Simulation summary

- Ca<sub>2</sub>LaBi<sub>5</sub> (I4/mmm, tetragonal): r2SCAN+rVV10 interband ε2 (3 eV) 15, interband ε2 (5 eV) 6.3
- Rh3PdGe4 (Pm): DFT-r2SCAN interband ε2 (0.5 eV) 15, interband ε2 (0.75 eV) 14, interband ε2 (1 eV) 14, interband ε2 (1.25 eV) 15, interband ε2 (1.5 eV) 19, interband ε2 (2 eV) 21
- LaScNi<sub>2</sub>As<sub>2</sub> (P-3m1, trigonal): DFT-r2SCAN interband ε2 (3 eV) 11, interband ε2 (5 eV) 6.7
- Ca<sub>2</sub>NiCuN (P4/mmm, tetragonal): DFT-r2SCAN interband ε2 (0.5 eV) 32, interband ε2 (0.75 eV) 25, interband ε2 (1 eV) 16, interband ε2 (1.25 eV) 12, interband ε2 (1.5 eV) 13, interband ε2 (2 eV) 12
- Zr<sub>3</sub>N (R-3c, rhombohedral): DFT-r2SCAN interband ε2 (0.5 eV) 43, interband ε2 (0.75 eV) 31, interband ε2 (1 eV) 27, interband ε2 (1.25 eV) 30, interband ε2 (1.5 eV) 24, interband ε2 (2 eV) 21
- FeNi4Cu3 (I4/mmm): DFT-r2SCAN interband ε2 (0.5 eV) 67, interband ε2 (0.75 eV) 60, interband ε2 (1 eV) 43, interband ε2 (1.25 eV) 36, interband ε2 (1.5 eV) 26, interband ε2 (2 eV) 21
- LaY<sub>5</sub>Ag<sub>4</sub> (P4/mmm, tetragonal): DFT-r2SCAN interband ε2 (3 eV) 6.1, interband ε2 (5 eV) 4.2
- Ba<sub>2</sub>AlSn<sub>2</sub> (Ibam, orthorhombic): DFT-r2SCAN interband ε2 (0.5 eV) 17, interband ε2 (0.75 eV) 7.0, interband ε2 (1 eV) 6.8, interband ε2 (1.25 eV) 7.0, interband ε2 (1.5 eV) 8.9, interband ε2 (2 eV) 12
- Sc<sub>6</sub>AsTe<sub>3</sub>S<sub>2</sub> (C2/m, monoclinic): DFT-r2SCAN interband ε2 (0.5 eV) 44, interband ε2 (0.75 eV) 21, interband ε2 (1 eV) 7.5, interband ε2 (1.25 eV) 6.5, interband ε2 (1.5 eV) 9.8, interband ε2 (2 eV) 11
- Pd<sub>8</sub>AlSn<sub>2</sub> (Immm, orthorhombic): DFT-r2SCAN interband ε2 (3 eV) 8.8, interband ε2 (5 eV) 5.6
- LaMg<sub>10</sub>Pd<sub>2</sub> (Fmmm, orthorhombic): DFT-r2SCAN interband ε2 (3 eV) 8.9, interband ε2 (5 eV) 2.6
- Ca2Au3Al4Sn (P-4m2): DFT-r2SCAN interband ε2 (0.5 eV) 92, interband ε2 (0.75 eV) 39, interband ε2 (1 eV) 28, interband ε2 (1.25 eV) 19, interband ε2 (1.5 eV) 13, interband ε2 (2 eV) 19
- Ba2Ga5Al3 (P-4m2): DFT-r2SCAN interband ε2 (3 eV) 18, interband ε2 (5 eV) 4.7
- Mg<sub>2</sub>Au<sub>3</sub> (Fdd2, orthorhombic): DFT-r2SCAN interband ε2 (0.5 eV) 64, interband ε2 (0.75 eV) 46, interband ε2 (1 eV) 43, interband ε2 (1.25 eV) 52, interband ε2 (1.5 eV) 33, interband ε2 (2 eV) 20
- CeOs<sub>2</sub>Si<sub>2</sub> (I4/mmm, tetragonal): DFT-r2SCAN interband ε2 (3 eV) 12, interband ε2 (5 eV) 9.5
- NbPtGe (Pnma, orthorhombic): DFT-r2SCAN interband ε2 (3 eV) 16, interband ε2 (5 eV) 11